DFT results

Crystal & Space group & System & Theory & Remark & Result \\
\hline
orthorhombic B₃NP₂ & Imm2, #44 & ε = +3% along [010], all other strain components zero & PBEsol0 & - & calculated direct band gap 2.444 eV \\
tetragonal Sn₈CoMn₃ & P422, #89 & - & BEEF-vdW & - & N(E) within ~0.4 eV of EF 0.699 states/eV per atom; spin polarisation near the Fermi level -13.96 %; largest single-site spin moment (m_max) 3.344 Bohr magnetons \\
Cd4ZnSe2Te3 & Imm2 & - & BEEF-vdW & - & enthalpy of formation -0.5 eV/atom \\
cubic GaCo₄Y & F-43m, #216 & -2% uniaxial strain parallel to [001] & PET-OMat-S (machine-learned potential) & - & V/N 14 A^3/atom \\
tetragonal AlWNbTi & P4mm, #99 & pressure: 2.5 GPa & vdW-DF3-opt2 & - & V/N 16 A^3/atom \\
monoclinic Zn₂Cd₃STe₄ & Cm, #8 & - & r²SCAN+SOC & - & calculated direct band gap 0.996 eV \\
HfMnPt2 & I4/mmm & - & PBEsol & - & min. optical phonon freq. at Γ (imag. as negative) 110.4 cm-1 \\
orthorhombic MoSrO₄ & Cmcm, #63 & - & DD-PBE0 & - & calculated bandgap 6.7 eV \\
monoclinic Sn₃Pb₇ & C2/m, #12 & - & PBEsol & - & V/N 29 A^3/atom \\
orthorhombic TiTaC & Pmmn, #59 & - & r²SCAN+rVV10 & doubtful: it includes the strain energy of another functional's geometry & enthalpy of formation -0.7 eV/atom \\
Y4AsTe3 & Cmmm & - & HSE06 & - & calculated bandgap 0.0 eV \\
HgPbTeSe & Pmm2 & - & SCAN & doubtful: it includes the strain energy of another functional's geometry & mixing energy relative to HgPbSe₂ and HgPbTe₂ in the P-4m2 structure 0.844 meV/atom \\